First-principles data

Sc1 Sr1 Te4 Y1 (P2/m), +2.4% (001) biaxial strain / PET-OMAD-S (machine-learned potential) / softest optical mode frequency at q = 0 (negative if unstable): 44.90 cm^-1